Computed values

[r2SCAN meta-GGA] hexagonal Ga2La (P6/mmm): calculated density = 6.45 g/cm3, energy above the convex hull of competing phases = -73 meV atom⁻¹, cohesion energy = 4.02 eV atom⁻¹, density of states at the Fermi level = 0.45 per eV per atom
[r2SCAN meta-GGA] orthorhombic yttrium sesquioxide (Pbcn): calculated density = 5.32 g/cm3, cohesion energy = 7.16 eV atom⁻¹ [experiment: Y2O3 (cubic, Ia-3): density 5.03 g/cm³ (X-ray density), cohesive energy 7.2726 eV per atom (0 K)]
[r²SCAN+rVV10] rhombohedral thallium bismuth disulfide (R-3m): calculated density = 7.39 g/cm3, energy above the convex hull of competing phases = -21 meV atom⁻¹, cohesion energy = 3.24 eV atom⁻¹
[r2SCAN meta-GGA] cubic chromium monocarbide (Fm-3m): calculated density = 6.00 g/cm3, energy above the convex hull of competing phases = 103 meV atom⁻¹, cohesion energy = 5.45 eV atom⁻¹, density of states at the Fermi level = 0.43 per eV per atom
[r2SCAN meta-GGA] cubic CmAs (Fm-3m): calculated density = 10.21 g/cm3, cohesion energy = 4.94 eV atom⁻¹, density of states at the Fermi level = 0.072 per eV per atom
[r2SCAN meta-GGA] rhombohedral GaNi2Si3 (R-3m): calculated density = 5.65 g/cm3, energy above the convex hull of competing phases = -16 meV atom⁻¹, cohesion energy = 4.73 eV atom⁻¹, density of states at the Fermi level = 0.17 per eV per atom
[r2SCAN meta-GGA] orthorhombic La3As2Se (Immm): calculated density = 6.09 g/cm3, energy above the convex hull of competing phases = -5 meV atom⁻¹, cohesion energy = 5.38 eV atom⁻¹, density of states at the Fermi level = 0.31 per eV per atom
[r²SCAN+rVV10] VO2F (P212121): calculated density = 3.63 g/cm3, energy above the convex hull of competing phases = 1 meV atom⁻¹, cohesion energy = 5.55 eV atom⁻¹
[r2SCAN meta-GGA] rhombohedral TaTiN3 (R-3): calculated density = 8.16 g/cm3, energy above the convex hull of competing phases = 145 meV atom⁻¹, cohesion energy = 6.73 eV atom⁻¹
[r²SCAN+rVV10] monoclinic In10MgSe10S6 (C2/m): calculated density = 5.31 g/cm3, cohesion energy = 3.47 eV atom⁻¹
[r2SCAN meta-GGA] tetragonal RhNiMg2As2 (P-4m2): calculated density = 6.01 g/cm3, energy above the convex hull of competing phases = 164 meV atom⁻¹, cohesion energy = 3.67 eV atom⁻¹, density of states at the Fermi level = 0.54 per eV per atom
[r2SCAN meta-GGA] orthorhombic Al2ZnSiN4 (Pmc21): calculated density = 4.09 g/cm3, energy above the convex hull of competing phases = 7 meV atom⁻¹, cohesion energy = 5.36 eV atom⁻¹
[r²SCAN+U] tetragonal CoMgO2 (P4/m): calculated density = 5.04 g/cm3, energy above the convex hull of competing phases = 3 meV atom⁻¹
[r2SCAN meta-GGA] orthorhombic W3TaB4 (Pmm2): calculated density = 15.26 g/cm3, energy above the convex hull of competing phases = 11 meV atom⁻¹, cohesion energy = 7.58 eV atom⁻¹, density of states at the Fermi level = 0.31 per eV per atom
[r2SCAN meta-GGA] hexagonal MoTa7N8 (P-6m2): calculated density = 14.33 g/cm3, energy above the convex hull of competing phases = 31 meV atom⁻¹, cohesion energy = 7.45 eV atom⁻¹, density of states at the Fermi level = 0.13 per eV per atom
[r²SCAN+U] PrFeGe2O7 (P21/c): calculated density = 5.37 g/cm3, energy above the convex hull of competing phases = -3 meV atom⁻¹
[r²SCAN+U] orthorhombic V10SrO15 (Cmce): calculated density = 5.00 g/cm3, energy above the convex hull of competing phases = -17 meV atom⁻¹
[r²SCAN+D4] triclinic diarsenic triselenide (P-1): calculated density = 4.56 g/cm3, energy above the convex hull of competing phases = 18 meV atom⁻¹ [experiment: As2Se3 (amorphous): density 4.55 g/cm³]
[r2SCAN meta-GGA] rhombohedral Ti8Ga2C4Bi3 (R3): calculated density = 6.76 g/cm3, energy above the convex hull of competing phases = 14 meV atom⁻¹, cohesion energy = 5.43 eV atom⁻¹, density of states at the Fermi level = 0.39 per eV per atom
[r²SCAN+rVV10] matlockite-type bismuth(III) oxybromide: calculated density = 8.08 g/cm3, energy above the convex hull of competing phases = -90 meV atom⁻¹, cohesion energy = 3.59 eV atom⁻¹ [experiment: density 8.082 g/cm³ (tetragonal, E0_1 type)]
[r2SCAN meta-GGA] Fe5Ge3B (P63/mcm): calculated density = 8.23 g/cm3, cohesion energy = 4.54 eV atom⁻¹, density of states at the Fermi level = 0.457 per eV per atom
[r2SCAN meta-GGA] tetragonal Si2CN4 (P42/m): calculated density = 1.60 g/cm3, energy above the convex hull of competing phases = 163 meV atom⁻¹, cohesion energy = 5.84 eV atom⁻¹
[r2SCAN meta-GGA] CaLu2O4 (Fd-3m): calculated density = 7.20 g/cm3, energy above the convex hull of competing phases = 36 meV atom⁻¹, cohesion energy = 6.80 eV atom⁻¹ [experiment: CaLu2O4 (CaFe2O4 type, Pnma): density 8.09 g/cm³ (single crystal, X-ray diffraction)]
[r²SCAN+rVV10] monoclinic SnZn3O2F6 (P2/m): calculated density = 5.50 g/cm3, energy above the convex hull of competing phases = 23 meV atom⁻¹, cohesion energy = 4.06 eV atom⁻¹
[r2SCAN meta-GGA] trigonal Be31La2Si2 (P-3): calculated density = 2.89 g/cm3, cohesion energy = 3.94 eV atom⁻¹, density of states at the Fermi level = 0.155 per eV per atom
[r²SCAN+rVV10] NaLiCd2Al2F12 (P312): calculated density = 4.23 g/cm3, energy above the convex hull of competing phases = 23 meV atom⁻¹, cohesion energy = 4.58 eV atom⁻¹
[r²SCAN+rVV10] Ba3Zn3(TeO6)(PO4)2 (P321): calculated density = 5.22 g/cm3, energy above the convex hull of competing phases = 4 meV atom⁻¹, cohesion energy = 5.14 eV atom⁻¹
[r2SCAN meta-GGA] orthorhombic AgYBaSe3 (Cmcm): calculated density = 5.80 g/cm3, energy above the convex hull of competing phases = -15 meV atom⁻¹, cohesion energy = 4.58 eV atom⁻¹
[r²SCAN+U] rhombohedral SrMn4P6O24 (R-3): calculated density = 3.53 g/cm3, energy above the convex hull of competing phases = 10 meV atom⁻¹
[r²SCAN+rVV10] kyawthuite (BiSbO4) (C2/c): calculated density = 8.48 g/cm3, energy above the convex hull of competing phases = -81 meV atom⁻¹, cohesion energy = 4.38 eV atom⁻¹
[r2SCAN meta-GGA] KSrSiTe3 (Cmce): calculated density = 3.91 g/cm3, energy above the convex hull of competing phases = 7 meV atom⁻¹, cohesion energy = 3.46 eV atom⁻¹
[r²SCAN+rVV10] K2Si4O9 (P63/m): calculated density = 3.11 g/cm3, energy above the convex hull of competing phases = -19 meV atom⁻¹, cohesion energy = 6.01 eV atom⁻¹ [experiment: K2Si4O9 (phase not stated): density 2.335 g/cm³]